formula, symmetry, system, theory, remark, E_vac − E_CBM [eV]
TiSn2S2Se4, C2/m, "sheet, 2 layers", r2SCAN+SOC, -, 5.73
LiAgC2, P-6m2, "(11-20) face, 3.8 Å film", LDA, -, 3.96
Tl2MnSnCl6, R-3, "(11-20) face, 3.7 Å film", PBEsol+SOC, not the ground state, 4.18
CsSnS3, P-1, "(110) face, 10.8 Å film", HSE, -, 2.80